Simulation summary

When BaPtP2 (P2/m, #10) is calculated with DFT-HSE06 (remark: without LO-TO splitting), the maximum zone-center phonon frequency (no LO-TO splitting) is 416 1/cm.
We ran DFT-HSE06 on Hf2Ta2Al3 (P6/mmm, #191) (remark: without LO-TO splitting) and found that its maximum zone-center phonon frequency (no LO-TO splitting) is 484 1/cm.
We ran vdW-DF3-opt1 on WAl (Fd-3m, #227) (remark: without LO-TO splitting) and found that its maximum zone-center phonon frequency (no LO-TO splitting) is 346 1/cm.
When Ca3BBiO3 (P63/mmc, #194) is calculated with DFT-r2SCAN (remark: without LO-TO splitting), the maximum zone-center phonon frequency (no LO-TO splitting) is 1267 1/cm.